Computed values

Compound, Symmetry, System, Functional, Computed max. energy gap near E_F [eV], Computed highest occupied to lowest unoccupied eigenvalue gap [eV], measured
scheelite-type YVO4, -, "W at the vanadium position, on 1 of 4 sublattice sites", r²SCAN, 2.946, 0.000, undoped YVO4 (I41/amd): band gap = 3.5 eV
SnB2TiO6, R-3, -, HSE06, 3.170, 3.170, -
Cd4S3Te, P-4m2, "neutral S vacancy defect (site 1 of 2), 32 atoms per supercell", LDA, 0.710, 0.710, -
Al4P2AsSb, Amm2, "Te substituting for As, 1 in 6", PBEsol, 0.260, 0.000, -